Calculated properties

| formula | case | theory | remark | effective polar optical phonon frequency [cm-1] |
|---|---|---|---|---|
| HfO2 in the tetragonal P42/nmc phase with 3.12% scandium and 3.12% phosphorus substitution on the cation sublattice | fully relaxed, single Hf30ScPO64 SQS | r²SCAN+rVV10 | the cell is held, and may deform if free | 199 |